Simulation summary

harmonic transition-state theory on r2SCAN+rVV10//rev-vdW-DF2 predicts that the reaction CHNH* → CH* + NH* on Al-terminated Al3Ta(110) (remark: the same calculation in rev-vdW-DF2 missed its lab check on barriers) has a log10 kf(200 °C) in s⁻¹ of 4.7, a log10 kf(300 °C) in s⁻¹ of 6.1, a log10 kf(400 °C) in s⁻¹ of 7.1 and a lg(k_rev/s⁻¹) at 300 °C, site-normalised, unit coverages of -2.8.

harmonic transition-state theory on r2SCAN+rVV10//rev-vdW-DF2 gives the reaction MoO(OH)Br2* → MoOBr2* + OH* on Mo(111) (remark: the same calculation in rev-vdW-DF2 missed its lab check on barriers) a log10 kf(200 °C) in s⁻¹ of 9.2, a log10 kf(300 °C) in s⁻¹ of 9.9, a log10 kf(400 °C) in s⁻¹ of 10.3 and a lg(k_rev/s⁻¹) at 300 °C, site-normalised, unit coverages of 7.4.

harmonic transition-state theory on RPBE//rev-vdW-DF2 predicts that the reaction Al(N(CH3)2)(MeCp)* → Al(MeCp)* + N(CH3)2* on Al/Sc-terminated Al3Sc(111) has a log10 kf(200 °C) in s⁻¹ of 8.0, a log10 kf(300 °C) in s⁻¹ of 8.9, a log10 kf(400 °C) in s⁻¹ of 9.6 and a lg(k_rev/s⁻¹) at 300 °C, site-normalised, unit coverages of 7.1.

harmonic transition-state theory on optB88-vdW//rev-vdW-DF2 gives CH₂C(CH₂)OH(ads) → CH₂C(CH₂)O(ads) + H(ads) on the Cu(111) surface (remark: the same calculation in rev-vdW-DF2 missed its lab check on barriers) a log10 kf(200 °C) in s⁻¹ of 4.8, a log10 kf(300 °C) in s⁻¹ of 6.1, a log10 kf(400 °C) in s⁻¹ of 7.1 and a lg(k_rev/s⁻¹) at 300 °C, site-normalised, unit coverages of 6.5.